tetragonal NbPt6Ga [P4/mmm, No. 123], neutral Pt vacancy (VPt) (next to 4 Ga and 8 Pt), 32-atom simulation cell, with respect to the elemental phases | r²SCAN | defect formation enthalpy ΔH_f: 1.1 eV
orthorhombic Hf2ZrCo2Si3 [Cmcm, No. 63], neutral Si vacancy (VSi) (next to 2 Co, 4 Hf and 3 Zr), 48-atom simulation cell, with respect to the elemental phases | PBEsol | defect formation enthalpy ΔH_f: 4.3 eV
rhombohedral CuBiS2 [R-3m, No. 166], (11-20) face, 8.3 Å thin film | PBEsol | valence band maximum below the vacuum level: 5.0 eV
hexagonal Hf2Mn3Ge [P63/mmc, No. 194], (10-10) face, 8.5 Å thin film | PBEsol | average nearest-neighbor distance: 2.480 Å | z_max − z_min of the slab's atomic positions: 7.362 Å | separation of the closest pair of atoms: 2.046 Å
rhombohedral RbMg4Sb3 [R-3m, No. 166] | HSE12 | theoretical max. energy gap near E_F: 1.396 eV | theoretical E_gap (HOMO-LUMO): 1.396 eV
triclinic V9Se8 [P1, No. 1], S at the Se position (S_Se) (site 2 of 8), site fraction 1/16 | r²SCAN | cell length a: 6.696 Å | lattice parameter b: 6.728 Å | c: 6.780 Å | mean distance between the dopant and its 6 nearest neighbours: 2.402 Å | ΔV/V (per-atom volumes): -0.753 %
La3Te4 [I-43d], I substituting for Te, 1 in 16 | r²SCAN | cell length a: 9.744 Å | mean distance between the dopant and its 9 nearest neighbours: 3.604 Å | ΔV/V (per-atom volumes): 0.816 %
hexagonal SrIn2N2 [P63/mmc, No. 194] | HSE06 | theoretical direct gap E_g,dir: 1.118 eV